Computed values

PBEsol gives a (110) slab of monoclinic Ge<sub>4</sub>SeTe<sub>3</sub> (P2/c, No. 13) (10.4 Å film) (remark: doubtful: the cells may differ in a second way, such as a distortion that only some of them made, so their differences needn't come from the stated change) an ionization potential (IP) of 4.42 eV.
PBEsol gives substitutional phosphorus on the oxygen site (4-fold site) in T′-phase CuLa<sub>2</sub>O<sub>4</sub> (1 in 20) an average DOS within approximately ±0.4 eV of the Fermi level of 0.094 states/eV per atom.
PBEsol predicts that substitutional silicon on the aluminum site in cubic AlZn<sub>7</sub> (Fm-3m, No. 225) (1 in 4) has an average DOS within approximately ±0.4 eV of the Fermi level of 0.308 states/eV per atom.
sX-LDA predicts that ScNi2Ag (P4/mmm) has an average DOS within approximately ±0.4 eV of the Fermi level of 0.349 states/eV per atom.
r2SCAN predicts that neutral antisite titanium on the silicon sublattice in orthorhombic Ti<sub>4</sub>SiN<sub>2</sub> (Cmcm, No. 63) (42-atom cell) has an average DOS within approximately ±0.4 eV of the Fermi level of 0.532 states/eV per atom.
HISS+SOC gives a (010) slab of monoclinic Ga<sub>4</sub>InP<sub>4</sub>As (Cm, No. 8) (3.9 Å film) an ionization potential (IP) of 6.20 eV.
r2SCAN gives tetragonal BaAu<sub>2</sub>GeSn (P4/nmm, No. 129) a lattice constant a of 4.671 Å and a c-axis lattice parameter of 11.16 Å.
HSEsol predicts that Ta5Au (Cmmm) has a calculated energy gap of 0.00 eV.
BEEF-vdW predicts that substitutional silver on the palladium site in triclinic Cu<sub>13</sub>Pd<sub>2</sub> (P-1, No. 2) (1 in 4) (remark: doubtful: it includes the strain energy of another functional's geometry) has an energy of substitution of 0.73 eV.
LDA gives substitutional chlorine on the fluorine site (site 2 of 6) in triclinic Ag<sub>3</sub>SbF<sub>12</sub> (P-1, No. 2) (1 in 24) a calculated width of the largest electronic gap close to E<sub>F</sub> of 1.281 eV and a calculated HOMO-LUMO energy gap ΔE<sub>HL</sub> of 0.135 eV.
HSE06 gives Tl3SbAs2Te6 (C2/m) a direction-averaged hole mass m<sub>h</sub> (harmonic mean) of 0.212 m₀ and a mixing energy relative to TlAsTe<sub>2</sub> and TlSbTe<sub>2</sub> in the R-3m structure of 4.849 meV atom⁻¹.
r²SCAN+D3(BJ) gives triclinic Al<sub>2</sub>In<sub>5</sub>SiSb<sub>6</sub> (P1, No. 1) (far pair) (remark: doubtful: the reference from which the result counts may be unsound) a pairwise interaction energy ΔE<sub>int</sub> (positive = repulsive) of 0.122 eV.
r2SCAN predicts that a neutral potassium-site vacancy in orthorhombic AuKO<sub>2</sub> (Cmcm, No. 63) (48-atom cell) has a mean outward NN displacement Δr around the defect of 0.176 Å and a largest host-atom relaxation distance of 0.275 Å.
PET-OMat-S (machine-learned potential) gives a (10-10) slab of hexagonal Zn<sub>3</sub>CuAu<sub>2</sub>Sc<sub>3</sub> (P-62m, No. 189) (6.1 Å film) a surface formation energy of 1.39 J m-2.
r2SCAN gives substitutional sulfur on the oxygen site (2-fold site) in orthorhombic Rh<sub>2</sub>HgPdO<sub>6</sub> (Cmmm, No. 65) (1 in 18) (remark: doubtful) an energy of substitution of 1.37 eV.
EV93 gives YSeF (P4/nmm) an electron band mass of 0.41 m₀.
HSE06 predicts that a (110) slab of orthorhombic VBaS<sub>3</sub> (Cmc2<sub>1</sub>, No. 36) (23.0 Å film) has a largest local magnetic moment (spin contribution) of 1.095 Bohr magnetons.
SevenNet-0 (machine-learned potential) predicts that monoclinic Zr<sub>2</sub>HfNaO<sub>6</sub> (Cm, No. 8) (remark: doubtful: the cell and its end members may not have kept one structure) has a mixing energy relative to NaZr<sub>3</sub>O<sub>6</sub> and NaHf<sub>3</sub>O<sub>6</sub> in the Cm structure of -7.893 meV atom⁻¹.
PET-OMat-S (machine-learned potential) predicts that tetragonal MoZr<sub>2</sub>Ge<sub>2</sub> (P4/mbm, No. 127) has a formation enthalpy of -0.67 eV per atom.
BEEF-vdW gives Mn2Ni3 (C2/m) an average DOS within approximately ±0.4 eV of the Fermi level of 1.710 states/eV per atom, a spin polarization near the Fermi level of -1.20 % and a largest local magnetic moment (spin contribution) of 0.120 Bohr magnetons.
HISS gives a (10-10) slab of hexagonal Cu<sub>2</sub>Si (P-62m, No. 189) (15.9 Å film) an average DOS within approximately ±0.2 eV of the Fermi level of 0.236 states/eV per atom.
HSE06@PBE predicts that orthorhombic Sn<sub>2</sub>HfSiO<sub>8</sub> (Immm, No. 71) has a calculated energy gap of 3.91 eV.
r2SCAN gives a neutral native germanium interstitial in monoclinic Ti<sub>2</sub>HfGeO<sub>8</sub> (Pm, No. 6) (24-atom cell, from the pure elements) an E<sub>form</sub> of 1.88 eV.
r2SCAN gives a neutral hafnium-site vacancy (site 1 of 2) in rhombohedral Hf<sub>4</sub>BaS<sub>8</sub> (R-3m, No. 166) (26-atom cell) (remark: doubtful) an average DOS within approximately ±0.4 eV of the Fermi level of 0.364 states/eV per atom.